DFT results

monoclinic Nb₅Ge [P2/m] / WC / density of states within about 0.4 eV of the Fermi energy: 0.868 states/eV per atom
monoclinic NbV₃Pd₈ [C2/m] / BEEF-vdW / density of states within about 0.4 eV of the Fermi energy: 0.879 states/eV per atom
TiAsTe [C2/m] / DFT-r2SCAN / density of states within about 0.4 eV of the Fermi energy: 0.225 states/eV per atom
cubic MgAuAl [F4̄3m] / BEEF-vdW / density of states within about 0.4 eV of the Fermi energy: 0.395 states/eV per atom / highest phonon frequency at q = 0 for the cell used in the calculation: 250.2 cm-1
orthorhombic MgLaMn₂Al [F222] / HSE12s / density of states within about 0.4 eV of the Fermi energy: 0.497 states/eV per atom / spin polarisation near the Fermi level: 15.30 %
monoclinic Ru₅Si [P2/m] / DFT (LDA) / density of states within about 0.4 eV of the Fermi energy: 1.048 states/eV per atom
triclinic InAu₂Bi [P1] / rev-vdW-DF2 / density of states within about 0.4 eV of the Fermi energy: 0.392 states/eV per atom
trigonal Ta₂Nb₄C₃N₃ [P3m1] / DFT (LDA) / density of states within about 0.4 eV of the Fermi energy: 0.392 states/eV per atom
trigonal Sn₂SiC [P3m1] / DFT (LDA) / density of states within about 0.4 eV of the Fermi energy: 0.206 states/eV per atom
tetragonal TaNbCo₄Al₆ [I4/mmm] / optB86b-vdW / density of states within about 0.4 eV of the Fermi energy: 0.532 states/eV per atom
tetragonal Nb₄Si₃GeTe₄ [I4̄2m] / MVS / density of states within about 0.4 eV of the Fermi energy: 0.430 states/eV per atom
4Hb-tantalum disulfide / optB88-vdW / density of states within about 0.4 eV of the Fermi energy: 0.551 states/eV per atom
orthorhombic AuAg₂In [F222] / WC / density of states within about 0.4 eV of the Fermi energy: 0.293 states/eV per atom
hexagonal Mo₆RuAlC₄ [P6̄m2] / DFT-PBEsol / density of states within about 0.4 eV of the Fermi energy: 0.647 states/eV per atom / arithmetic mean of the Voigt and Reuss shear moduli: 130.2 GPa / E_Hill: 336.5 GPa / C11: 453.4 GPa / C12: 169.8 GPa / C13: 184.4 GPa
rock-salt mercury selenide / DFT-PBEsol / density of states within about 0.4 eV of the Fermi energy: 0.476 states/eV per atom / highest phonon frequency at q = 0 for the cell used in the calculation: 161.4 cm-1
Zr2PtIrSi2 [Pmn21] / M11-L / density of states within about 0.4 eV of the Fermi energy: 0.475 states/eV per atom